DFT results

[r2SCAN+rVV10] Ta4Co2Se13 (space group C2/m, monoclinic): volume = 21.9 Å³/atom
[DFT-r2SCAN] Hf4CN (space group Imma): volume = 15.8 Å³/atom
[DFT (LDA)] MgLaGeSi (space group I4_1/amd, tetragonal), compare: mixture: DFT-LDA atomic volume = 20.88 Å³/atom, E_form calculated within the LDA = -0.673 eV atom⁻¹
[r2SCAN+rVV10] RuMgGe (space group Pnma, orthorhombic), (2 0 1) face: work function φ = 4.17 eV
[r2SCAN+rVV10] MnMg2F6 (space group P-31m, trigonal): total magnetic moment per atom = 0.00 Bohr magnetons per atom
[r2SCAN+D4] AlHo3C3 (space group Pnma, orthorhombic), (1 0 0) face: γ_surf = 1.27 J/m²
[DFT-r2SCAN] InZn2Ag8 (space group C2/m, monoclinic): DFT-r2SCAN H2O adsorption energy = -0.27 eV, DFT-r2SCAN NH3 adsorption energy = -0.50 eV, r2SCAN adsorption energy difference (H2O minus NH3) = 0.236 eV
[DFT-r2SCAN] PbBe2GeP4 (space group I-4, tetragonal), (0 0 1) face: γ_surf = 0.85 J/m²
[HSE06, as a correction to r2SCAN+rVV10] ZrLi2S3 (space group C2/m, monoclinic), (0 0 1) face, against: Si (remark: about 1.3 eV more on a face of like energy): IP (HSE06) = 4.87 eV, HSE06 electron affinity = 2.60 eV
[DFT-HSE06] Bi3LaTe6 (space group P2_1/m, monoclinic): total magnetic moment per atom = 0.00 Bohr magnetons per atom
[r2SCAN+rVV10] ScTeSe4 (space group C2/m), (110) surface: work function φ = 4.91 eV
[HSE06 with spin-orbit coupling] Bi2Sb2S3 (space group R-3m, rhombohedral): theoretical band gap E_g = 0.20 eV
[DFT-r2SCAN] Co3Ir7 (space group C2/m), dilute Si solute: solution energy of Si relative to its pure element = -0.85 eV, heat of solution of silicon at its solubility limit = 0.85 eV, volume change per Si solute atom = 1.1 Å³
[DFT-r2SCAN] Hf3Se2 (space group I4/mmm, tetragonal), (0 0 1) face: adsorption energy E_ads of H at the r2SCAN level = 0.64 eV
[DFT-r2SCAN] Ir7Mg4As6 (space group Im-3m, cubic): modulus of rigidity (G) = 72 GPa, E-modulus = 190 GPa
[DFT-r2SCAN] orthorhombic VErO3: ΔE_f = -3.35 eV atom⁻¹